Computed values

Calculations on Al₃As₂Sb (C222) with LAK yield a V/N of 26 Å^3/atom.

With r2SCAN, we obtain for Ir₃Ge₇ (Im-3m) a V/N of 17 Å^3/atom.

Calculations on Zn4SSe2Te (Pmm2) (+2% uniaxial strain along [100]) with PBEsol yield a theoretical minimum direct band gap of 0.985 eV.

With LDA, we obtain for CsKMgSe2 (P-4m2) a formation energy of -0.9 eV per atom.

With PET-MAD-S 1.6 (machine-learned potential), we obtain for antiperovskite Sc3BIn (Pm-3m) a lowest optical phonon frequency at Γ (imaginary shown as negative) of 119.4 cm⁻¹.

Calculations on PbS₂O₅ (P2₁/c) with MACE-MPA-0 (machine-learned potential) (remark: doubtful: it relaxed to a cell whose proportions differ from the given one's by over 8%) yield a compression modulus of 10 GPa.

With PBE+D3(BJ), we obtain for alpha-quartz SiO₂ (P3₂21) a theoretical energy gap of 5.9 eV. Experiment gives it a band gap of 8.9 eV (α-quartz).

Calculations on SnSi₅ (P3m1) (+1.2% biaxial strain in the (0001) plane) with HSE06 yield a theoretical energy gap of 0.9 eV.

With PBEsol, we obtain for PtNiTe2 (R3m) (-0.8% biaxial strain in the (0001) plane) a lattice constant a of 3.838 angstrom, a cell parameter along the c axis of 19.38 angstrom, a density ρ of 10.26 g/cm³, a ⟨dNN⟩ of 2.521 angstrom, a shortest Pt–neighbor distance in the first coordination shell of 2.570 angstrom and a longest center-to-vertex distance in the Pt coordination polyhedron of 2.595 angstrom.

With PET-MAD-S 1.6 (machine-learned potential), we obtain for Mg2Cu (P6222) (+2% uniaxial strain along [1-100], other dimensions held) a strain energy per atom of 0.648 meV atom⁻¹ and an axial stress under uniaxial loading (tensile positive) of 1.851 GPa.

With LDA, we obtain for Sn₂Al₂FeMn (P-4m2) (-1.2% biaxial strain in the (001) plane) a mean density of states in a window of roughly ±0.2 eV centred on EF of 0.776 states/eV per atom, a degree of spin polarisation around EF of -58.26 % and a largest atomic spin magnetic moment of 1.860 μ_B.

Calculations on Nb2AsP (Cm) (+1.6% uniaxial strain along [100]) with PBE yield a V/N of 17 Å^3/atom.

With PBE+D3(BJ), we obtain for HfWS₂Se₂ (P3m1) a V/N of 20 Å^3/atom.

With SevenNet-l3i5 (machine-learned potential), we obtain for Co₈NbAl₂Ti (P3m1) a modulus of rigidity (Hill average) of 54.91 GPa, an isotropic Young's modulus in the Voigt–Reuss–Hill (VRH) scheme of 149.9 GPa, an elastic constant C11 of 294.2 GPa, an elastic constant C12 of 151.4 GPa, an elastic constant C13 of 128.6 GPa and an elastic constant C33 of 270.7 GPa.

Calculations on AlCoPd₂ (P3m1) (at 2.5 GPa) with PBEsol yield a lattice constant a of 2.742 angstrom, a cell parameter along the c axis of 8.149 angstrom, a density ρ of 9.347 g/cm³, a ⟨dNN⟩ of 2.490 angstrom and a mean distance between the palladium site and the 12 closest atoms of 2.709 angstrom.

With SCAN, we obtain for Sb8Se3Te (P3m1) (-2.4% biaxial strain in the (0001) plane) (remark: doubtful) a mean density of states in a window of roughly ±0.4 eV centred on EF of 0.397 states/eV per atom.

Calculations on ZnCd₄Te₅ (Cm) (-1.5% biaxial strain in the (001) plane) with PBEsol yield a mh* (harmonic average over directions) of 0.150 m₀, a strain energy per atom of 2.827 meV atom⁻¹ and an average of the two in-plane principal stresses (tension taken as positive) of -0.879 GPa.

With MACE-MPA-0 (machine-learned potential), we obtain for Fe₄LiNaO₆ (P-3m1) a V/N of 11 Å^3/atom.

Calculations on AlGa₂InP₄ (Pm) with PBE yield a V/N of 22 Å^3/atom.

With MACE-MPA-0 (machine-learned potential), we obtain for Al₂GaScO₆ (R3) an elastic constant C44 of 95.59 GPa, a νH of 0.276, a vL (polycrystal) of 8.537 km/s, a vt (polycrystal) of 4.752 km/s and a θD^el of 738.4 K.

With PBEsol, we obtain for VAlC₂ (P3m1) (+1% biaxial strain in the (0001) plane) a mean density of states in a window of roughly ±0.2 eV centred on EF of 0.280 states/eV per atom, a strain energy per atom of 3.013 meV atom⁻¹ and an average of the two in-plane principal stresses (tension taken as positive) of 4.532 GPa.

Calculations on Co₃S₄ (Fd-3m) (+1.5% biaxial strain in the (001) plane) with MACE-MPA-0 (machine-learned potential) yield a lowest optical phonon frequency at Γ (imaginary shown as negative) of 108.2 cm⁻¹.

With SevenNet-0 (machine-learned potential), we obtain for Ti₂ZrHfO₈ (Imm2) a formation energy of -3.2 eV per atom.

With r2SCAN, we obtain for ZnCdCaS₃ (P3m1) (+2% biaxial strain in the (0001) plane, other dimensions held) a theoretical minimum direct band gap of 1.867 eV.